Calculated properties

We ran Meep, on r2SCAN with the gap of HSE06 on triclinic Ba3Si2B6O16 [P-1, no. 2] and found that its efficiency of one zone of a flat lens at a wavelength of 532 nm is 12.5 %.
We ran r²SCAN on CaTi2SnO6 [Pmc21] and found that its net spin moment is 0.00 μ_B/atom.